First-principles data

CH$_3$CH$_2$CH_ads on rhodium (100)
functional: rev-vdW-DF2
shortest bond from adsorbate C to surface Rh: 2.04 Å
shortest bond from adsorbate H to surface Rh: 1.91 Å
longest C-H bond length within the adsorbate: 1.25 Å
longest C-C bond length within the adsorbate: 1.53 Å